In2Te5 (C2/m), light: sun, lifetime: 1, gap: HSE06, bands: semilocal | AMSET (on r²SCAN's bands) | μ_e in the photovoltaic cell 53.0 cm² V⁻¹ s⁻¹ | hole mobility in the cell 34.0 cm² V⁻¹ s⁻¹